Computed values

* Fe7Ni3 (C2/m, no. 12), +2% strain along [001], no Poisson relaxation: PBEsol+DMFT largest screened d-shell local moment in the paramagnetic phase 1.721 Bohr magnetons, largest instantaneous d-electron local moment 2.341 Bohr magnetons, quasiparticle mass enhancement factor m*/m_b 3.719
* Ta4CoFe3 (P4/mmm, no. 123): PBEsol+DMFT largest screened d-shell local moment in the paramagnetic phase 0.958 Bohr magnetons, largest instantaneous d-electron local moment 1.887 Bohr magnetons, quasiparticle mass enhancement factor m*/m_b 2.336
* MgYRh2Ga2 (P-3m1, no. 164): PBEsol+DMFT largest screened d-shell local moment in the paramagnetic phase 0.043 Bohr magnetons, largest instantaneous d-electron local moment 1.125 Bohr magnetons, quasiparticle mass enhancement factor m*/m_b 1.042
* LiRuO3 (R-3c): PBEsol+DMFT largest screened d-shell local moment in the paramagnetic phase 0.787 Bohr magnetons, largest instantaneous d-electron local moment 1.847 Bohr magnetons, quasiparticle mass enhancement factor m*/m_b 1.789
* MnAl (Pm-3m), +1.5% uniaxial strain along [111], other dimensions held: PBEsol+DMFT largest screened d-shell local moment in the paramagnetic phase 2.024 Bohr magnetons, largest instantaneous d-electron local moment 2.608 Bohr magnetons
* Y5ScFe2O2 (Amm2, no. 38): PBEsol+DMFT largest screened d-shell local moment in the paramagnetic phase 0.520 Bohr magnetons, largest instantaneous d-electron local moment 1.885 Bohr magnetons, quasiparticle mass enhancement factor m*/m_b 1.279
* Li3VTe4 (P-43m): PBEsol+DMFT largest screened d-shell local moment in the paramagnetic phase 0.000 Bohr magnetons, largest instantaneous d-electron local moment 1.780 Bohr magnetons
* Mn2NiSi (I4/mmm, no. 139): PBEsol+DMFT largest screened d-shell local moment in the paramagnetic phase 2.785 Bohr magnetons, largest instantaneous d-electron local moment 3.119 Bohr magnetons
* Be5Fe (F-43m, no. 216), +1.5% strain applied along the [001] axis: PBEsol+DMFT largest screened d-shell local moment in the paramagnetic phase 0.835 Bohr magnetons, largest instantaneous d-electron local moment 1.768 Bohr magnetons, quasiparticle mass enhancement factor m*/m_b 1.840
* Y2FeC2 (C2/m, no. 12), +3% equibiaxial strain in (001), other strain components zero: PBEsol+DMFT largest screened d-shell local moment in the paramagnetic phase 0.670 Bohr magnetons, largest instantaneous d-electron local moment 1.847 Bohr magnetons, quasiparticle mass enhancement factor m*/m_b 1.752
* TaNbFe4 (P-3m1, no. 164): PBEsol+DMFT largest screened d-shell local moment in the paramagnetic phase 0.761 Bohr magnetons, largest instantaneous d-electron local moment 1.985 Bohr magnetons, quasiparticle mass enhancement factor m*/m_b 1.849
* LuNi5 (P6/mmm), +3% uniaxial strain along [0001], other dimensions held: PBEsol+DMFT largest screened d-shell local moment in the paramagnetic phase 0.195 Bohr magnetons, largest instantaneous d-electron local moment 1.035 Bohr magnetons, quasiparticle mass enhancement factor m*/m_b 1.832
* HfZrCo2Cu2Zn2 (P-4m2, no. 115): PBEsol+DMFT largest screened d-shell local moment in the paramagnetic phase 0.535 Bohr magnetons, largest instantaneous d-electron local moment 1.464 Bohr magnetons, quasiparticle mass enhancement factor m*/m_b 1.605
* Gd2CuO4 (I4/mmm, no. 139), at a pressure of 4 GPa: PBEsol+DMFT largest screened d-shell local moment in the paramagnetic phase 0.203 Bohr magnetons, largest instantaneous d-electron local moment 0.785 Bohr magnetons, quasiparticle mass enhancement factor m*/m_b 1.885
* Cu2HfZr2S8 (C2/m, no. 12): PBEsol+DMFT largest screened d-shell local moment in the paramagnetic phase 0.058 Bohr magnetons, largest instantaneous d-electron local moment 0.494 Bohr magnetons, quasiparticle mass enhancement factor m*/m_b 1.025
* Ta3Ni4 (I4/mmm, no. 139), +2% strain applied along the [100] axis: PBEsol+DMFT largest screened d-shell local moment in the paramagnetic phase 0.043 Bohr magnetons, largest instantaneous d-electron local moment 1.043 Bohr magnetons, quasiparticle mass enhancement factor m*/m_b 1.137
* Ni2BrCl3 (P1, no. 1), ordered P1 structure with 36% unlike-atom pairs: PBEsol+DMFT largest screened d-shell local moment in the paramagnetic phase 1.837 Bohr magnetons, largest instantaneous d-electron local moment 1.880 Bohr magnetons
* CoPt6Mn5 (Cmmm): PBEsol+DMFT largest screened d-shell local moment in the paramagnetic phase 3.828 Bohr magnetons, largest instantaneous d-electron local moment 3.949 Bohr magnetons
* Pd2Ir3Ni2 (R3m): PBEsol+DMFT largest screened d-shell local moment in the paramagnetic phase 0.226 Bohr magnetons, largest instantaneous d-electron local moment 1.051 Bohr magnetons, quasiparticle mass enhancement factor m*/m_b 1.222
* VSn2S5Se (P3m1, no. 156): PBEsol+DMFT largest screened d-shell local moment in the paramagnetic phase 1.020 Bohr magnetons, largest instantaneous d-electron local moment 1.976 Bohr magnetons, quasiparticle mass enhancement factor m*/m_b 1.952
* Fe4Co3Mn (I4/mmm, no. 139): PBEsol+DMFT largest screened d-shell local moment in the paramagnetic phase 2.048 Bohr magnetons, largest instantaneous d-electron local moment 2.724 Bohr magnetons
* Mn2Co2Al7 (C2/m, no. 12), -1% biaxial strain parallel to (001): PBEsol+DMFT largest screened d-shell local moment in the paramagnetic phase 1.523 Bohr magnetons, largest instantaneous d-electron local moment 2.362 Bohr magnetons, quasiparticle mass enhancement factor m*/m_b 2.710
* VNi2Te6 (C2/m), at 3 GPa: PBEsol+DMFT largest screened d-shell local moment in the paramagnetic phase 1.871 Bohr magnetons, largest instantaneous d-electron local moment 2.474 Bohr magnetons
* HfMo6P4 (P-6m2, no. 187): PBEsol+DMFT largest screened d-shell local moment in the paramagnetic phase 0.143 Bohr magnetons, largest instantaneous d-electron local moment 1.762 Bohr magnetons, quasiparticle mass enhancement factor m*/m_b 1.112
* RhAgCu2 (Pmm2, no. 25): PBEsol+DMFT largest screened d-shell local moment in the paramagnetic phase 0.217 Bohr magnetons, largest instantaneous d-electron local moment 1.247 Bohr magnetons, quasiparticle mass enhancement factor m*/m_b 1.254
* Mg2CoO3 (Immm, no. 71): PBEsol+DMFT (remark: not the ground state) largest screened d-shell local moment in the paramagnetic phase 2.870 Bohr magnetons, largest instantaneous d-electron local moment 2.892 Bohr magnetons
* Co2RuSi2 (R3m, no. 160), fixed Co2NiSi2 cell: PBEsol+DMFT largest screened d-shell local moment in the paramagnetic phase 0.301 Bohr magnetons, largest instantaneous d-electron local moment 1.415 Bohr magnetons, quasiparticle mass enhancement factor m*/m_b 1.439
* LiCoN (Pmn21): PBEsol+DMFT largest screened d-shell local moment in the paramagnetic phase 0.220 Bohr magnetons, largest instantaneous d-electron local moment 1.554 Bohr magnetons, quasiparticle mass enhancement factor m*/m_b 1.431
* MnCd2 (P4/mmm): PBEsol+DMFT (remark: not the ground state) largest screened d-shell local moment in the paramagnetic phase 3.364 Bohr magnetons, largest instantaneous d-electron local moment 3.501 Bohr magnetons
* SrPbV2O8 (P-3, no. 147): PBEsol+DMFT largest screened d-shell local moment in the paramagnetic phase 0.000 Bohr magnetons, largest instantaneous d-electron local moment 1.478 Bohr magnetons
* Co3Pd5 (P4/mmm, no. 123): PBEsol+DMFT largest screened d-shell local moment in the paramagnetic phase 1.853 Bohr magnetons, largest instantaneous d-electron local moment 1.984 Bohr magnetons
* CoCu2AuIn2 (P-4m2): PBEsol+DMFT largest screened d-shell local moment in the paramagnetic phase 0.570 Bohr magnetons, largest instantaneous d-electron local moment 1.505 Bohr magnetons, quasiparticle mass enhancement factor m*/m_b 1.667